GaP, O–Si defect pair (O_P–Si_Ga), charge +1, spin 1/2, about Cs symmetry, nucleus: Ga with 4 P at 2.36 to 2.39 Å, 3.82 Å from the atom with the most spin, mean of 2 alike by DD-PBE0 on HSE06 geometries (remark: this charge is never the stable one) → site spin magnetisation (Voronoi-cell integration) 0.010 electrons
bare Si(100), with buckled dimers (p(2×2)), band of the symmetric C-H stretch of CH3 bonded to N (5 modes per cell) at the reacting site after the step HfCp(NMe2)3 → Hf(C5H5)(NMe2)2* + NMe2*, 1.2 nm² cell by rev-vdW-DF2 (remark: the product may have lower forms) → average length of the stretching bonds 1.108 Å
amorphous HfO2 with 6.7 OH per nm², band of the O-H stretch of OH bonded to two Hf (2 modes per cell) at the reacting site after the step O-H* + O-HfCl3* → (O)2HfCl2* + HCl (earlier: HfCl4 binds at O-H and loses Cl as HCl), 1.2 nm² cell by rev-vdW-DF2 (remark: such values missed their lab check in r2SCAN+rVV10; one small patch, and a learned potential made the glass; the product may have lower forms) → intensity-weighted mean harmonic frequency 3653 cm-1
amorphous In-Ga-Zn oxide (In:Ga:Zn = 2:1:3), O atom (neighbours Zn at 1.95 Å (which has 4 O), Zn at 2.02 Å (5 O), Zn at 2.11 Å (5 O), In at 2.19 Å (5 O)), defect-free, quenched sample 2, 1 eV broadening, energy scale calibrated to ZnO's measured peak by r2SCAN with a full core hole (remark: such values missed their lab check; a learned potential made the glass) → oxygen K-edge XAS onset (0.25 Mb cross-section threshold) 531.94 eV, E_centroid (O K-edge XAS, 528–548 eV) 538.58 eV, O K-edge XAS peak position (1st of 2 peaks) 534.7 eV, energy of the 2nd of 2 peaks in the O K-edge XANES 546.8 eV